Calculated properties

r2SCAN+rVV10 predicts that MoCl5 adsorbed on a full inhibitor layer of aniline (bound by aniline → C6H6N* + ½ H2; 3.9 per nm²) on Mo(110)-(2×1)-O (0.5 ML, threefold hollow sites) (1.82 nm² cell) (remark: the adsorbed precursor is ionized, so this holds only at about one per cell) has a shortest distance from the molecule's Cl to an inhibitor's H of 2.64 Å, a Mo height of the precursor above the pristine layer's top heavy atom of 2.3 Å and an adsorbate net charge from Bader analysis of -0.59 e.